formula; symmetry; case; functional; remark; ¹⁸¹Ta principal hyperfine constant of smallest magnitude [MHz]; intermediate-magnitude principal value of the ¹⁸¹Ta hyperfine coupling tensor [MHz]; ¹⁸¹Ta hyperfine tensor principal value of largest magnitude [MHz]
ordered Hf₀.₅Zr₀.₅O₂; Pc, no. 7; complex formed by Ta on the Hf site and La on the Hf site, polar orthorhombic phase, Hf and Zr in alternate (001) planes, charge +1, spin 1/2, about C1 symmetry, nucleus: Ta with 7 O at 1.87 to 2.27 Å, part of the defect, 3.75 Å from the atom with the most spin; DFT-HSE06; "transition-metal guests' couplings missed their lab check; a lower, rearranged state exists; the PAW potential made test molecules' isotropic parts too large; the isotropic part lacks core polarization; in a test radical the isotropic part was over 25% off the all-electron value"; -0.23; -0.37; -0.67